Calculated properties

With PBEsol, we obtain for RbKS5 (Cm, #8) (on the lattice of RbKSe5) a lowest q = 0 optical phonon frequency ν_opt (minus sign if imaginary) of 34.94 cm^-1.
Calculations on anti-CdI2-type Ti2O (P-3m1, #164) (+2% uniaxial strain along [1-100], other dimensions held) with SevenNet-l3i5 (machine-learned potential) yield a lowest q = 0 optical phonon frequency ν_opt (minus sign if imaginary) of 180.3 cm^-1.